Computed values

Crystal, Symmetry, Case, Theory, Remark, Result
MoPtGe, Pnma, -, r2SCAN meta-GGA, -, volume 15.2 Å³ per atom
Sr2HfRuO6, C2/m, at 10 GPa, rSCAN, -, density of states within about 0.2 eV of the Fermi level 0.264 states/eV per atom; spin polarisation near the Fermi level -100 %; largest spin moment on one atom 1.462 μB
CrFe2Co, I-4m2, in the unit cell of CrFe2Rh, GGA-PBEsol, doubtful, net magnetic moment 0.86 μB per atom
Al8PAs3Sb4, C2, +1.5% uniaxial strain along [010], optB88-vdW, -, hole mass (harmonic mean over directions) 0.227 m_e